Calculated properties

r2SCAN+U+rVV10 run on Fe₂KCl₆ in P1̄ finished: formation energy per atom = -1.34 eV/atom